Computed values

1. zirconium molybdenum nitride ZrMoN2 (P-3m1, No. 164), under 2.5 GPa: PBEsol volume 10.7 Å³/atom
2. zirconium molybdenum cobalt silicide ZrMoCoSi2 (I-4m2, No. 119): PBEsol density of states within about 0.2 eV of the Fermi level 0.968 states/eV per atom, spin polarisation near the Fermi level -28.11 %, largest spin moment on one atom 0.727 μB
3. defect chalcopyrite ZnIn2Se4, (001) plane strained biaxially by +2%, remaining dimensions unchanged: PBEsol calculated smallest direct gap 0.922 eV [expt.: unstrained ZnIn2Se4 (thiogallate, I-4): smallest direct gap 1.82 eV (300 K, optical)]
4. MoO3 (Cmcm), -1.6% biaxial strain in the (010) plane: rev-vdW-DF2 longest distance from Mo to its first shell of neighbours 1.679 Å, strain normal to the (010) plane 2.646 %
5. lithium nickel silicide LiNiSi4 (I4/mcm, No. 140): PBE lattice constant a 5.661 Å, lattice constant c 9.945 Å
6. FeCo3 (Pm-3m): AM05 volume 10.6 Å³/atom
7. EuPd3P (P4/nmm): PBE+U volume 18.8 Å³/atom
8. InAlSn4P2 (P-6m2): SevenNet-0 (machine-learned potential) lowest optical phonon at the zone centre (negative if imaginary) 28.44 cm⁻¹
9. strontium niobium tin oxide Sr3Nb2SnO9 (P-3m1, No. 164): WC density of states within about 0.4 eV of the Fermi level 0.271 states/eV per atom
10. Mn3Co4Ni intermetallic (Amm2, No. 38): SevenNet-l3i5 (machine-learned potential) (remark: without LO-TO splitting) highest zone-center phonon 346 cm-1
11. CaPbZrTiO6 (Pm): PBE (remark: doubtful) hole mass (harmonic mean over directions) 2.445 m_e
12. CaGa2As2 (R-3m), -2% uniaxial strain along [11-20]: PBE volume 23.5 Å³/atom